Computed values

[r2SCAN] Zn4BeS5 (No. 119): κL along the highest-κ direction at room temperature (r2SCAN, BTE) = 21.37 W/mK
[r2SCAN] wurtzstannite copper zinc silicon selenide: optical dielectric constant calculated with r2SCAN = 8.00
[r2SCAN, intrinsic part, bands filled at 300 K] MoPd4 (No. 166): SHC for spin along the spin-current direction (r2SCAN) = 45 ħ/e S/cm, spin Hall conductivity (r2SCAN) = 599 ħ/e S/cm
[r2SCAN] TiFeNi6 (No. 123): K0 = 213 GPa